Simulation summary

- low-density amorphous InGaZnO4 (5.53 g/cm³), Ga atom (bonded to 4 O at 1.84 to 1.88 Å), defect-free, quenched sample 4: r²SCAN (remark: such values missed their lab check; a learned potential made the glass) ⁷¹Ga NMR quadrupolar coupling parameter C_Q -13.0 MHz, η_Q 0.54